When TaNb2N5 [Cmc21] is calculated with HLE16 (remark: doubtful), the orientationally averaged electronic relative permittivity εr,∞ is 13.20 and the long-wavelength index of refraction (isotropic average) is 3.634.